Simulation summary

B3LYP-D4/C-PCM gives the first transition state in the aqueous cleavage of the Zr-O bond of Zr(OSiH3)2(OH)-OSiH3 (a cluster model of a silicate of Zr) by HF with H3O⁺ (3 further explicit waters, etchant at 1 mol/L, its parts already together, a path on which the metal first binds the new group; at this point: Zr-F forms) a Zr-O bond distance (bond to the leaving group) of 1.982 Å, a magnitude of the imaginary frequency ν‡ of 133 cm^-1, a forming Zr–F bond distance of 2.590 Å and an attack angle relative to the bond to the leaving group of 74 deg.
B3LYP-D4/C-PCM predicts that the second intermediate of Zr-O bond breaking in the aqueous etching of ZrO<sub>2</sub> by HF (modeled with the Zr(OH)<sub>3</sub>-OZr(OH)<sub>3</sub> cluster) (2 further explicit waters, etchant at 1 mol/L, a path on which the metal first binds the new group; at this point: with the bond whole and a new group other than water on the metal) has a Zr-O bond distance (bond to the leaving group) of 2.158 Å, a new-bond length d(Zr–F) of 2.006 Å and an angle θ between the newly formed bond and the bond to the leaving group (LG) of 157 deg.
B3LYP-D4/C-PCM gives the first intermediate on the O–O-bond-retaining H<sub>2</sub>O<sub>2</sub> route for aqueous cleavage of the Zr–O bond of Zr(OH)F<sub>2</sub>–OZr(OH)<sub>3</sub> (cluster model of ZrO<sub>2</sub>) (3 further explicit waters, etchant at 1 mol/L, a path on which the metal first binds the new group; at this point: with the bond whole and a new group other than water on the metal) a Zr-O bond distance (bond to the leaving group) of 1.947 Å.